Calculated properties

compound & symmetry & theory & average DOS within approximately ±0.2 eV of the Fermi level [states/eV per atom] & average Fermi velocity [10⁵ m/s] \\
\hline
CuMgPtSb & F-43m, cubic & HSE06 hybrid DFT & 0.159 & 7.990 \\